Calculated properties

[binary-encounter-Bethe (BEB) theory on G0W0 levels//ωB97X-D3(BJ)] gaseous MnCp(OH), name: (cyclopentadienyl)(hydroxo)manganese (remark: not checked against measurements): Maxwellian EII rate coefficient at kT_e = 2 eV = 6.3e-16 m³/s, Maxwellian EII rate coefficient at kT_e = 3 eV = 4.3e-15 m³/s, Maxwellian EII rate coefficient at kT_e = 5 eV = 2.5e-14 m³/s, Maxwellian EII rate coefficient at kT_e = 10 eV = 1.2e-13 m³/s
[binary-encounter-Bethe (BEB) theory on G0W0 levels//ωB97X-D3(BJ)] gaseous MoCl3, name: molybdenum trichloride (remark: not checked against measurements): Maxwellian EII rate coefficient at kT_e = 2 eV = 3.7e-16 m³/s, Maxwellian EII rate coefficient at kT_e = 3 eV = 3.2e-15 m³/s, Maxwellian EII rate coefficient at kT_e = 5 eV = 2.2e-14 m³/s, Maxwellian EII rate coefficient at kT_e = 10 eV = 1.1e-13 m³/s
[binary-encounter-Bethe (BEB) theory on G0W0 levels//ωB97X-D3(BJ)] gaseous RuH(PF3)2, name: hydridobis(trifluorophosphine)ruthenium (remark: not checked against measurements): Maxwellian EII rate coefficient at kT_e = 2 eV = 5.6e-16 m³/s, Maxwellian EII rate coefficient at kT_e = 3 eV = 3.7e-15 m³/s, Maxwellian EII rate coefficient at kT_e = 5 eV = 2.2e-14 m³/s, Maxwellian EII rate coefficient at kT_e = 10 eV = 1.1e-13 m³/s
[binary-encounter-Bethe (BEB) theory on G0W0 levels//ωB97X-D3(BJ)] gaseous TiFCl3, name: trichlorofluorotitanium (remark: not checked against measurements): Maxwellian EII rate coefficient at kT_e = 2 eV = 1.7e-16 m³/s, Maxwellian EII rate coefficient at kT_e = 3 eV = 1.9e-15 m³/s, Maxwellian EII rate coefficient at kT_e = 5 eV = 1.5e-14 m³/s, Maxwellian EII rate coefficient at kT_e = 10 eV = 9e-14 m³/s
[binary-encounter-Bethe (BEB) theory on G0W0 levels//ωB97X-D3(BJ)] gaseous GeHFCl, name: chlorofluorogermyl radical (remark: not checked against measurements): Maxwellian EII rate coefficient at kT_e = 2 eV = 1.5e-16 m³/s, Maxwellian EII rate coefficient at kT_e = 3 eV = 1.3e-15 m³/s, Maxwellian EII rate coefficient at kT_e = 5 eV = 9.6e-15 m³/s, Maxwellian EII rate coefficient at kT_e = 10 eV = 5.3e-14 m³/s
[binary-encounter-Bethe (BEB) theory on G0W0 levels//ωB97X-D3(BJ)] gaseous WCl5(OiPr), name: pentachloro(isopropoxo)tungsten (remark: not checked against measurements): Maxwellian EII rate coefficient at kT_e = 2 eV = 6.3e-16 m³/s, Maxwellian EII rate coefficient at kT_e = 3 eV = 5.9e-15 m³/s, Maxwellian EII rate coefficient at kT_e = 5 eV = 4.2e-14 m³/s, Maxwellian EII rate coefficient at kT_e = 10 eV = 2.2e-13 m³/s
[binary-encounter-Bethe (BEB) theory on G0W0 levels//ωB97X-D3(BJ)] gaseous TiF4(PH3), name: tetrafluoro(phosphine)titanium (remark: not checked against measurements): Maxwellian EII rate coefficient at kT_e = 2 eV = 7.8e-17 m³/s, Maxwellian EII rate coefficient at kT_e = 3 eV = 9.9e-16 m³/s, Maxwellian EII rate coefficient at kT_e = 5 eV = 9.2e-15 m³/s, Maxwellian EII rate coefficient at kT_e = 10 eV = 6.2e-14 m³/s
[binary-encounter-Bethe (BEB) theory on G0W0 levels//ωB97X-D3(BJ)] gaseous Te(SiMe3)Cl, name: chloro(trimethylsilyl)tellurium (remark: not checked against measurements): Maxwellian EII rate coefficient at kT_e = 2 eV = 1.1e-15 m³/s, Maxwellian EII rate coefficient at kT_e = 3 eV = 7e-15 m³/s, Maxwellian EII rate coefficient at kT_e = 5 eV = 3.9e-14 m³/s, Maxwellian EII rate coefficient at kT_e = 10 eV = 1.8e-13 m³/s
[binary-encounter-Bethe (BEB) theory on G0W0 levels//ωB97X-D3(BJ)] gaseous Mo(acac), name: (acetylacetonato)molybdenum (remark: not checked against measurements; a ground state's spin is unsure): Maxwellian EII rate coefficient at kT_e = 2 eV = 2.2e-15 m³/s, Maxwellian EII rate coefficient at kT_e = 3 eV = 1e-14 m³/s, Maxwellian EII rate coefficient at kT_e = 5 eV = 4.5e-14 m³/s, Maxwellian EII rate coefficient at kT_e = 10 eV = 1.8e-13 m³/s
[binary-encounter-Bethe (BEB) theory on G0W0 levels//ωB97X-D3(BJ)] gaseous ScF3, name: scandium trifluoride (remark: not checked against measurements): Maxwellian EII rate coefficient at kT_e = 2 eV = 2.6e-17 m³/s, Maxwellian EII rate coefficient at kT_e = 3 eV = 4.2e-16 m³/s, Maxwellian EII rate coefficient at kT_e = 5 eV = 4.3e-15 m³/s, Maxwellian EII rate coefficient at kT_e = 10 eV = 3.1e-14 m³/s
[binary-encounter-Bethe (BEB) theory on G0W0 levels//ωB97X-D3(BJ)] gaseous LaCp, name: (cyclopentadienyl)lanthanum (remark: not checked against measurements; a ground state's spin is unsure; spin-contaminated): Maxwellian EII rate coefficient at kT_e = 2 eV = 8.3e-15 m³/s, Maxwellian EII rate coefficient at kT_e = 3 eV = 2.7e-14 m³/s, Maxwellian EII rate coefficient at kT_e = 5 eV = 8.1e-14 m³/s, Maxwellian EII rate coefficient at kT_e = 10 eV = 2.4e-13 m³/s
[binary-encounter-Bethe (BEB) theory on G0W0 levels//ωB97X-D3(BJ)] gaseous Ni(EtCp)F, name: (ethylcyclopentadienyl)fluoronickel (remark: not checked against measurements): Maxwellian EII rate coefficient at kT_e = 2 eV = 4.5e-16 m³/s, Maxwellian EII rate coefficient at kT_e = 3 eV = 3.6e-15 m³/s, Maxwellian EII rate coefficient at kT_e = 5 eV = 2.3e-14 m³/s, Maxwellian EII rate coefficient at kT_e = 10 eV = 1.3e-13 m³/s
[binary-encounter-Bethe (BEB) theory on G0W0 levels//ωB97X-D3(BJ)] gaseous GeMe(CF3), name: methyl(trifluoromethyl)germanium (remark: not checked against measurements): Maxwellian EII rate coefficient at kT_e = 2 eV = 2.4e-16 m³/s, Maxwellian EII rate coefficient at kT_e = 3 eV = 1.9e-15 m³/s, Maxwellian EII rate coefficient at kT_e = 5 eV = 1.2e-14 m³/s, Maxwellian EII rate coefficient at kT_e = 10 eV = 6.8e-14 m³/s
[binary-encounter-Bethe (BEB) theory on G0W0 levels//ωB97X-D3(BJ)] gaseous tBuCl, name: tert-butyl chloride (remark: not checked against measurements): Maxwellian EII rate coefficient at kT_e = 2 eV = 2.4e-16 m³/s, Maxwellian EII rate coefficient at kT_e = 3 eV = 2.4e-15 m³/s, Maxwellian EII rate coefficient at kT_e = 5 eV = 1.8e-14 m³/s, Maxwellian EII rate coefficient at kT_e = 10 eV = 1e-13 m³/s
[binary-encounter-Bethe (BEB) theory on Hartree-Fock orbitals with an ωB97M-V threshold] gaseous SbH(tBu)2, name: bis(tert-butyl)hydridoantimony (remark: not checked against measurements): Maxwellian EII rate coefficient at kT_e = 2 eV = 9.7e-16 m³/s, Maxwellian EII rate coefficient at kT_e = 3 eV = 6.4e-15 m³/s, Maxwellian EII rate coefficient at kT_e = 5 eV = 3.8e-14 m³/s, Maxwellian EII rate coefficient at kT_e = 10 eV = 1.9e-13 m³/s
[binary-encounter-Bethe (BEB) theory on G0W0 levels//ωB97X-D3(BJ)] gaseous HfEtCl3, name: trichloro(ethyl)hafnium (remark: not checked against measurements): Maxwellian EII rate coefficient at kT_e = 2 eV = 3.6e-16 m³/s, Maxwellian EII rate coefficient at kT_e = 3 eV = 3.6e-15 m³/s, Maxwellian EII rate coefficient at kT_e = 5 eV = 2.6e-14 m³/s, Maxwellian EII rate coefficient at kT_e = 10 eV = 1.4e-13 m³/s
[binary-encounter-Bethe (BEB) theory on G0W0 levels//ωB97X-D3(BJ)] gaseous LaEtCl2, name: dichloro(ethyl)lanthanum (remark: not checked against measurements): Maxwellian EII rate coefficient at kT_e = 2 eV = 7e-16 m³/s, Maxwellian EII rate coefficient at kT_e = 3 eV = 5.3e-15 m³/s, Maxwellian EII rate coefficient at kT_e = 5 eV = 3.1e-14 m³/s, Maxwellian EII rate coefficient at kT_e = 10 eV = 1.5e-13 m³/s
[binary-encounter-Bethe (BEB) theory on G0W0 levels//ωB97X-D3(BJ)] gaseous ReO2Cl2, name: dichlorodioxorhenium (remark: not checked against measurements): Maxwellian EII rate coefficient at kT_e = 2 eV = 2e-16 m³/s, Maxwellian EII rate coefficient at kT_e = 3 eV = 1.9e-15 m³/s, Maxwellian EII rate coefficient at kT_e = 5 eV = 1.5e-14 m³/s, Maxwellian EII rate coefficient at kT_e = 10 eV = 8.6e-14 m³/s
[binary-encounter-Bethe (BEB) theory on G0W0 levels//ωB97X-D3(BJ)] gaseous TiMe3, name: trimethyltitanium (remark: not checked against measurements): Maxwellian EII rate coefficient at kT_e = 2 eV = 6e-16 m³/s, Maxwellian EII rate coefficient at kT_e = 3 eV = 4.2e-15 m³/s, Maxwellian EII rate coefficient at kT_e = 5 eV = 2.4e-14 m³/s, Maxwellian EII rate coefficient at kT_e = 10 eV = 1.1e-13 m³/s
[binary-encounter-Bethe (BEB) theory on G0W0 levels//ωB97X-D3(BJ)] gaseous SnH2(NMe3), name: dihydrido(trimethylamine)tin (remark: not checked against measurements): Maxwellian EII rate coefficient at kT_e = 2 eV = 1.4e-15 m³/s, Maxwellian EII rate coefficient at kT_e = 3 eV = 7.3e-15 m³/s, Maxwellian EII rate coefficient at kT_e = 5 eV = 3.5e-14 m³/s, Maxwellian EII rate coefficient at kT_e = 10 eV = 1.4e-13 m³/s
[binary-encounter-Bethe (BEB) theory on G0W0 levels//ωB97X-D3(BJ)] gaseous SiMeI, name: iodo(methyl)silicon (remark: not checked against measurements): Maxwellian EII rate coefficient at kT_e = 2 eV = 7.7e-16 m³/s, Maxwellian EII rate coefficient at kT_e = 3 eV = 5.1e-15 m³/s, Maxwellian EII rate coefficient at kT_e = 5 eV = 2.7e-14 m³/s, Maxwellian EII rate coefficient at kT_e = 10 eV = 1.2e-13 m³/s
[binary-encounter-Bethe (BEB) theory on G0W0 levels//ωB97X-D3(BJ)] gaseous IrCp(CO)(py), name: carbonyl(cyclopentadienyl)(pyridine)iridium (remark: not checked against measurements): Maxwellian EII rate coefficient at kT_e = 2 eV = 3.5e-15 m³/s, Maxwellian EII rate coefficient at kT_e = 3 eV = 1.7e-14 m³/s, Maxwellian EII rate coefficient at kT_e = 5 eV = 7.4e-14 m³/s, Maxwellian EII rate coefficient at kT_e = 10 eV = 3.1e-13 m³/s
[binary-encounter-Bethe (BEB) theory on G0W0 levels//ωB97X-D3(BJ)] gaseous In(NH2)2, name: diamidoindium (remark: not checked against measurements): Maxwellian EII rate coefficient at kT_e = 2 eV = 6e-16 m³/s, Maxwellian EII rate coefficient at kT_e = 3 eV = 3.6e-15 m³/s, Maxwellian EII rate coefficient at kT_e = 5 eV = 1.9e-14 m³/s, Maxwellian EII rate coefficient at kT_e = 10 eV = 8.1e-14 m³/s
[binary-encounter-Bethe (BEB) theory on G0W0 levels//ωB97X-D3(BJ)] gaseous SeH(SiH3), name: hydrido(silyl)selenium (remark: not checked against measurements): Maxwellian EII rate coefficient at kT_e = 2 eV = 3.6e-16 m³/s, Maxwellian EII rate coefficient at kT_e = 3 eV = 2.8e-15 m³/s, Maxwellian EII rate coefficient at kT_e = 5 eV = 1.7e-14 m³/s, Maxwellian EII rate coefficient at kT_e = 10 eV = 7.9e-14 m³/s
[binary-encounter-Bethe (BEB) theory on G0W0 levels//ωB97X-D3(BJ)] gaseous SnCl2(py), name: dichloro(pyridine)tin (remark: not checked against measurements): Maxwellian EII rate coefficient at kT_e = 2 eV = 8.9e-16 m³/s, Maxwellian EII rate coefficient at kT_e = 3 eV = 6.7e-15 m³/s, Maxwellian EII rate coefficient at kT_e = 5 eV = 4e-14 m³/s, Maxwellian EII rate coefficient at kT_e = 10 eV = 1.9e-13 m³/s
[binary-encounter-Bethe (BEB) theory on G0W0 levels//ωB97X-D3(BJ)] gaseous MoO2Br, name: bromodioxomolybdenum (remark: not checked against measurements): Maxwellian EII rate coefficient at kT_e = 2 eV = 2.2e-16 m³/s, Maxwellian EII rate coefficient at kT_e = 3 eV = 2.1e-15 m³/s, Maxwellian EII rate coefficient at kT_e = 5 eV = 1.4e-14 m³/s, Maxwellian EII rate coefficient at kT_e = 10 eV = 7.7e-14 m³/s
[binary-encounter-Bethe (BEB) theory on G0W0 levels//ωB97X-D3(BJ)] gaseous Rh(OAc)3, name: tris(acetato)rhodium (remark: not checked against measurements): Maxwellian EII rate coefficient at kT_e = 2 eV = 5.2e-16 m³/s, Maxwellian EII rate coefficient at kT_e = 3 eV = 4.6e-15 m³/s, Maxwellian EII rate coefficient at kT_e = 5 eV = 3.2e-14 m³/s, Maxwellian EII rate coefficient at kT_e = 10 eV = 1.8e-13 m³/s
[binary-encounter-Bethe (BEB) theory on G0W0 levels//ωB97X-D3(BJ)] gaseous MoCl5(OH), name: pentachloro(hydroxo)molybdenum (remark: not checked against measurements): Maxwellian EII rate coefficient at kT_e = 2 eV = 4.8e-16 m³/s, Maxwellian EII rate coefficient at kT_e = 3 eV = 4.6e-15 m³/s, Maxwellian EII rate coefficient at kT_e = 5 eV = 3.2e-14 m³/s, Maxwellian EII rate coefficient at kT_e = 10 eV = 1.7e-13 m³/s
[binary-encounter-Bethe (BEB) theory on Hartree-Fock orbitals with an ωB97M-V threshold] gaseous Nb(SiMe3)F4, name: tetrafluoro(trimethylsilyl)niobium (remark: not checked against measurements): Maxwellian EII rate coefficient at kT_e = 2 eV = 2.5e-16 m³/s, Maxwellian EII rate coefficient at kT_e = 3 eV = 2.2e-15 m³/s, Maxwellian EII rate coefficient at kT_e = 5 eV = 1.6e-14 m³/s, Maxwellian EII rate coefficient at kT_e = 10 eV = 1e-13 m³/s
[binary-encounter-Bethe (BEB) theory on G0W0 levels//ωB97X-D3(BJ)] gaseous SiCl3, name: silicon trichloride (remark: not checked against measurements): Maxwellian EII rate coefficient at kT_e = 2 eV = 2.6e-16 m³/s, Maxwellian EII rate coefficient at kT_e = 3 eV = 2.4e-15 m³/s, Maxwellian EII rate coefficient at kT_e = 5 eV = 1.7e-14 m³/s, Maxwellian EII rate coefficient at kT_e = 10 eV = 9.2e-14 m³/s
[binary-encounter-Bethe (BEB) theory on G0W0 levels//ωB97X-D3(BJ)] gaseous ScH(vinyl)2, name: hydridodivinylscandium (remark: not checked against measurements): Maxwellian EII rate coefficient at kT_e = 2 eV = 6.4e-16 m³/s, Maxwellian EII rate coefficient at kT_e = 3 eV = 4.6e-15 m³/s, Maxwellian EII rate coefficient at kT_e = 5 eV = 2.6e-14 m³/s, Maxwellian EII rate coefficient at kT_e = 10 eV = 1.2e-13 m³/s
[binary-encounter-Bethe (BEB) theory on G0W0 levels//ωB97X-D3(BJ)] gaseous Si(OtBu), name: (tert-butoxo)silicon (remark: not checked against measurements): Maxwellian EII rate coefficient at kT_e = 2 eV = 1.1e-15 m³/s, Maxwellian EII rate coefficient at kT_e = 3 eV = 5.7e-15 m³/s, Maxwellian EII rate coefficient at kT_e = 5 eV = 2.8e-14 m³/s, Maxwellian EII rate coefficient at kT_e = 10 eV = 1.3e-13 m³/s